Compound, Space group, Theory, Heat of formation [eV/atom], experimental value
monoclinic Ga2S3, Cc, vdW-DF3-opt2, -0.70, formation enthalpy = -516.3 kJ/mol (298 K)
RbPb2Br5, I4/mcm, DFT-PBE, -1.15, -